Calculated properties

| Formula | Space group | Functional | Electron mass in the lightest direction [mₑ] | Electron mass in the heaviest direction [mₑ] | Density-of-states mass of the electrons [mₑ] | Electrons' distance to the next band at their edge [eV] | Electrons' least distance to the next band, among the states near their edge [eV] | Mean hole mass [mₑ] |
|---|---|---|---|---|---|---|---|---|
| Li4B3N3Te2 | No. 150 | a calculation of effective masses (r2SCAN on HSE06+D3's structure, without spin-orbit coupling) | 0.51 | 18.5 | 4.06 | 0.36 | 0.00 | 1.03 |